Computed values

Formula & Space group & Functional & Largest long-lived d-shell local moment in the paramagnetic state [μ_B] & Largest instantaneous d-electron local moment [μ_B] \\
\hline
Ba2RuN2 & I4/mmm & PBEsol+DMFT & 0.012 & 1.330 \\